Calculated properties

Cd4Se2STe (No. 25) was studied in PBE, where its volumetric mass density equals 5.259 g/cc, its average nearest-neighbor distance equals 2.653 angstrom, its unit-cell parameter a equals 4.412 angstrom, its b-axis length equals 8.844 angstrom, its lattice constant c equals 6.210 angstrom and its mean separation ⟨d⟩ between sulfur and its 4 closest neighbors equals 2.594 angstrom.

Within PBEsol, Pb2AlTaO6 (No. 225) is found to have a volumetric mass density of 9.938 g/cc, an average nearest-neighbor distance of 2.100 angstrom, a unit-cell parameter a of 7.830 angstrom and a mean separation ⟨d⟩ between lead and its 12 closest neighbors of 2.769 angstrom.

Li4ClF3 (No. 221) was studied in PBE, where its volumetric mass density equals 2.282 g/cc, its average nearest-neighbor distance equals 2.220 angstrom, its unit-cell parameter a equals 4.439 angstrom, its mean separation ⟨d⟩ between fluorine and its 6 closest neighbors equals 2.220 angstrom and its mean separation ⟨d⟩ between chlorine and its 6 closest neighbors equals 2.220 angstrom.

Within PBEsol, CdSnO3 (R32) is found to have a volumetric mass density of 7.150 g/cc, an average nearest-neighbor distance of 2.115 angstrom, a unit-cell parameter a of 5.581 angstrom, a lattice constant c of 14.42 angstrom and a mean separation ⟨d⟩ between cadmium and its 6 closest neighbors of 2.331 angstrom. As measured, CdSnO3 (perovskite type, Pnma) has a density of 7.615 g/cm³ (X-ray cell volume).

Within r²SCAN, TiGe2O6 (C2) is found to have a volumetric mass density of 3.549 g/cc, an average nearest-neighbor distance of 1.751 angstrom, a unit-cell parameter a of 9.456 angstrom, a b-axis length of 4.969 angstrom, a lattice constant c of 5.759 angstrom and a β (conventional cell) of 91.25 °.

Within r²SCAN, CsKF2 (No. 123) is found to have a volumetric mass density of 3.676 g/cc, an average nearest-neighbor distance of 2.867 angstrom, a mean separation ⟨d⟩ between cesium and its 6 closest neighbors of 2.873 angstrom and a mean separation ⟨d⟩ between potassium and its 6 closest neighbors of 2.873 angstrom.

Ta4As3P (No. 5) was studied in PBE, where its volumetric mass density equals 11.85 g/cc, its average nearest-neighbor distance equals 2.584 angstrom, its unit-cell parameter a equals 4.855 angstrom, its b-axis length equals 11.65 angstrom, its lattice constant c equals 4.855 angstrom and its β (conventional cell) equals 90.20 °.

Cs4Ba3Na5 (No. 38) was studied in LDA, where its volumetric mass density equals 2.630 g/cc, its average nearest-neighbor distance equals 3.959 angstrom, its unit-cell parameter a equals 12.54 angstrom, its b-axis length equals 7.879 angstrom, its lattice constant c equals 13.53 angstrom and its mean separation ⟨d⟩ between barium and its 6 closest neighbors equals 3.960 angstrom.

B1 HfC was studied in PBE, where its volumetric mass density equals 12.61 g/cc, its average nearest-neighbor distance equals 2.324 angstrom and its mean separation ⟨d⟩ between carbon and its 6 closest neighbors equals 2.324 angstrom. When HfC (Fm-3m) is measured, the density is 12.7 g/cm³ (face-centred cubic, theoretical density).

Within PBEsol, Cd2Zn2SSe3 (No. 6) is found to have a volumetric mass density of 5.314 g/cc, an average nearest-neighbor distance of 2.435 angstrom, a unit-cell parameter a of 6.741 angstrom, a b-axis length of 4.089 angstrom, a lattice constant c of 7.081 angstrom and a β (conventional cell) of 90.02 °.

Within PBEsol, Pt6Si2Ge (No. 174) is found to have a volumetric mass density of 16.39 g/cc, an average nearest-neighbor distance of 2.461 angstrom, a unit-cell parameter a of 6.543 angstrom, a lattice constant c of 3.551 angstrom, a mean separation ⟨d⟩ between germanium and its 9 closest neighbors of 2.654 angstrom and a mean separation ⟨d⟩ between silicon and its 9 closest neighbors of 2.533 angstrom.

Within PBEsol, Zn3STe2 (No. 21) is found to have a volumetric mass density of 5.394 g/cc, an average nearest-neighbor distance of 2.452 angstrom, a unit-cell parameter a of 5.844 angstrom, a b-axis length of 17.47 angstrom, a lattice constant c of 5.831 angstrom and a mean separation ⟨d⟩ between sulfur and its 4 closest neighbors of 2.376 angstrom.